Computed values

At the SevenNet-0+D3(BJ) (machine-learned potential) level, a neutral O vacancy in Rb2Zn2OS2 in C2/m (28-atom cell, from the pure elements) shows a defect formation enthalpy ΔH_f of 4.1 eV.